When sigma-9 (114)[1$\bar{1}$0] symmetric tilt grain boundary in bcc Mo containing F (one solute per 0.84 nm² of boundary area) is calculated with RPBE (remark: only its sign in r2SCAN was checked against measurements), the Rice-Wang strengthening energy per solute atom (positive = strengthening, negative = embrittling), solute in its most stable site on either fracture surface is -3.16 eV.
When Ti at the (10$\bar{1}$1)[1$\bar{2}$10] symmetric tilt grain boundary of hcp Ru (one solute per 0.66 nm² of boundary area) is calculated with RPBE (remark: only its sign in r2SCAN was checked against measurements), the Rice-Wang strengthening energy per solute atom (positive = strengthening, negative = embrittling), solute in its most stable site on either fracture surface is -0.11 eV.